Computed values

Crystal	Symmetry	System	Theory	Result
MgZnO2	Pmn2_1	-	MACE-MPA-0 (machine-learned potential)	volume 12.3 Å³ per atom
hexagonal-diamond germanium	P6_3/mmc	(10-10)-plane biaxial strain: -0.8%	GFN1-xTB (tight binding)	energy relative to the unstrained cell 1.225 meV/atom; mean in-plane stress, positive in tension -1.049 GPa
Ti5C2N3	R-3m	-	vdW-DF-C09	energy of formation -1.81 eV per atom
Heusler Co2FeGe	-	-	DFT-PBEsol	mean Fermi velocity 2.659 10⁵ m/s; largest spin moment on one atom 2.742 μB
PtAgCu4	Cm	-	PET-OMat-S (machine-learned potential)	bulk modulus 146 GPa
TaNbAs2O10	Pm	-	DFT-PBE	energy of formation -1.75 eV per atom
CuSn4AuBi4	C2	(001)-plane biaxial strain: +2.4%	DFT-PBE	density of states within about 0.2 eV of the Fermi level 0.555 states/eV per atom; energy relative to the unstrained cell 6.947 meV/atom; mean in-plane stress, positive in tension 1.531 GPa
ScInNb2S4Se4	-	two-dimensional structure	DFT-PBEsol	density of states within about 0.2 eV of the Fermi level 0.185 states/eV per atom